Computed values

In6WO12 [R-3, no. 148], Sn(In) / r2SCAN with HSE06 band edges (remark: further charges may be stable) / zero-phonon energy for hole capture at a centre of charge 0 3.47 eV / reorganization energy for hole capture by the q = 0 defect 1.01 eV / ⟨ħω⟩ (h⁺ capture, initial q = 0) 60 meV / lower bound to the Huang-Rhys S factor for hole capture at a centre in charge state 0 16.8 / classical activation barrier to radiationless hole capture at a centre of charge 0 1.50 eV / emission peak energy for radiative hole capture in charge state 0 2.46 eV
β-RbNdMo2O8, Zr(Nd) / r2SCAN with HSE06 band edges (remark: further charges may be stable) / zero-phonon energy for hole capture at a centre of charge 0 4.32 eV / reorganization energy for hole capture by the q = 0 defect 0.54 eV / ⟨ħω⟩ (h⁺ capture, initial q = 0) 65 meV / classical activation barrier to radiationless hole capture at a centre of charge 0 6.55 eV / emission peak energy for radiative hole capture in charge state 0 3.77 eV / 300 K emission peak width (FWHM) for capture of a VBM hole by the 0 charge state 0.48 eV
anorpiment (As2S3), F(S), on the 2i (0.31, 0.78, 0.62) site / r2SCAN+rVV10 with HSE06 band edges / zero-phonon line energy E_ZPL for capture of an electron by the defect with charge 0 1.41 eV / relaxation energy E_rel (electron capture, initial charge 0) 1.08 eV
SnSb2Te4 [R-3m, no. 166], V(Te), 6c (0, 0, 0.13) / r2SCAN+rVV10 with HSE06 band edges (remark: further charges may be stable) / zero-phonon line energy E_ZPL for capture of an electron by the defect with charge +1 0.31 eV / relaxation energy E_rel (electron capture, initial charge +1) 0.16 eV / ⟨ħω⟩ (e⁻ capture, initial q = +1) 12 meV / S (Huang–Rhys, lower bound) for e⁻ capture at q = +1 13.3 / classical energy barrier to non-radiative electron capture by the defect in charge state +1 0.03 eV
3C-SiC [F-43m, no. 216], Y(Si) / HSE06 hybrid DFT / zero-phonon line energy E_ZPL for capture of an electron by the defect with charge 0 1.27 eV / relaxation energy E_rel (electron capture, initial charge 0) 0.56 eV / ⟨ħω⟩ (e⁻ capture, initial q = 0) 75 meV / S (Huang–Rhys, lower bound) for e⁻ capture at q = 0 7.4 / classical energy barrier to non-radiative electron capture by the defect in charge state 0 0.22 eV / emission peak energy for radiative electron capture in charge state 0 0.71 eV
zircon-type CaCrO4, Ca(i) / r2SCAN with HSE06 band edges (remark: further charges may be stable) / zero-phonon energy for hole capture at a centre of charge +1 2.46 eV / reorganization energy for hole capture by the q = +1 defect 0.45 eV / ⟨ħω⟩ (h⁺ capture, initial q = +1) 85 meV / lower bound to the Huang-Rhys S factor for hole capture at a centre in charge state +1 5.3 / classical activation barrier to radiationless hole capture at a centre of charge +1 2.24 eV / emission peak energy for radiative hole capture in charge state +1 2.01 eV
NdBi2O4I [P4/mmm, no. 123], Te(I) / r2SCAN with HSE06 band edges / zero-phonon line energy E_ZPL for capture of an electron by the defect with charge 0 0.86 eV / relaxation energy E_rel (electron capture, initial charge 0) 0.37 eV / ⟨ħω⟩ (e⁻ capture, initial q = 0) 26 meV / S (Huang–Rhys, lower bound) for e⁻ capture at q = 0 14.6 / classical energy barrier to non-radiative electron capture by the defect in charge state 0 0.16 eV / emission peak energy for radiative electron capture in charge state 0 0.48 eV
thortveitite (Sc2Si2O7), Mg(Sc) / r2SCAN with HSE06 band edges (remark: further charges may be stable) / zero-phonon line energy E_ZPL for capture of an electron by the defect with charge 0 4.84 eV / relaxation energy E_rel (electron capture, initial charge 0) 1.36 eV / ⟨ħω⟩ (e⁻ capture, initial q = 0) 76 meV / S (Huang–Rhys, lower bound) for e⁻ capture at q = 0 18.0 / classical energy barrier to non-radiative electron capture by the defect in charge state 0 2.22 eV / emission peak energy for radiative electron capture in charge state 0 3.48 eV